1. Fe3Co4 (space group R-3m): DFT (r2SCAN) 400–700 nm absorption cross section per volume of a sphere in water in the small-particle limit 15 μm²/μm³, 700–1350 nm absorption cross section per volume of a sphere in water in the small-particle limit 5.1 μm²/μm³
2. tetragonal Sc5MgCu4 (space group #123): DFT (r2SCAN) 400–700 nm absorption cross section per volume of a sphere in water in the small-particle limit 28 μm²/μm³, 700–1350 nm absorption cross section per volume of a sphere in water in the small-particle limit 7.9 μm²/μm³